DFT results

DFT (PBE) predicts that Ta2ZrN3 [C2/m] (at 10 GPa) has a largest Zr–ligand distance in the first coordination shell of 2.257 Å and a ΔV/V0 of -3.088 %. r2SCAN+rVV10 predicts that Cr2OSeI2 [Pmm2] has a ρ of 5.145 g/cm^3, a mean NN distance of 2.404 Å, a cell parameter a of 3.572 Å, a length of lattice vector b of 4.678 Å, a lattice constant c of 8.745 Å and an average distance from the Se site to its 4 nearest neighbors of 2.388 Å. mBJ predicts that Zr2BiLiO6 [P4/mmm] (remark: doubtful) has a harmonic mean of the directional hole effective masses of 1.944 m_e. DFT (PBEsol) gives CoCu [Cm] a shortest Cu nearest-neighbor distance of 2.447 Å. DFT (PBEsol) gives BC2N [P2221] (+2% uniaxial strain along [001]) a largest B–ligand distance in the first coordination shell of 1.589 Å and an average transverse strain of -0.254 %. PET-OMat-S (machine-learned potential) gives NiPtFeMo [P4mm] a formation energy per atom of -0.1 eV atom⁻¹. DFT (PBE) predicts that SiC [Imm2] (-4.5% biaxial strain in the (001) plane) has a cell parameter a of 2.969 Å, a length of lattice vector b of 14.65 Å, a lattice constant c of 4.743 Å, a ρ of 3.227 g/cm^3, a mean NN distance of 1.733 Å and a shortest bond length from C to its first coordination sphere of 1.561 Å. Experimentally, unstrained SiC (6H, P63mc) has a density of 3.21 g/cm³ (calculated from cell, X-ray). PET-OMat-S (machine-learned potential) gives CrZrN2 [P-6m2] a formation energy per atom of -0.9 eV atom⁻¹. DFT (PBE) gives ordered W0.5Mo1.5N [Imm2] (-1.6% biaxial strain in the (100) plane) a N(E) within ~0.2 eV of EF of 0.583 states/eV per atom, a strain-induced change in total energy of 12.99 meV per atom and an average of the two in-plane principal stresses (tension taken as positive) of -10.58 GPa. optB88-vdW predicts that Co2NiB [Pnma] (+1.5% biaxial strain in the (001) plane) has a N(E) within ~0.4 eV of EF of 1.045 states/eV per atom, a spin polarization ratio near the Fermi energy of -50.18 % and a largest atomic spin magnetic moment of 1.091 μ_B. r2SCAN+rVV10 gives ordered W0.5Mo0.5S2 [P-6m2] (+2% biaxial strain in the (0001) plane) a strain-induced change in total energy of 12.89 meV per atom and an average of the two in-plane principal stresses (tension taken as positive) of 5.622 GPa. GLLB-SC gives BAl3As4 [Amm2] a harmonic mean of the directional hole effective masses of 0.222 m_e. DFT (PBE) predicts that LaZnKH6 [P3m1] (+1.5% shear strain between [0001] and [1-100]) has a strain-induced change in total energy of 0.268 meV per atom and a τ of 0.474 GPa. AM05 predicts that Cu3Ni3LiGe [Amm2] has a cell volume per atom of 11 Å³ per atom. DFT (PBE) gives Al2Ir [P4/mmm] a ρλ figure of merit for c-axis transport of 15.96 10⁻¹⁶ Ω m². RPBE+D3 gives ordered GaAs0.75Sb0.25 [Cm] (remark: doubtful: it includes the strain energy of another functional's geometry) a formation energy per atom of -0.3 eV atom⁻¹.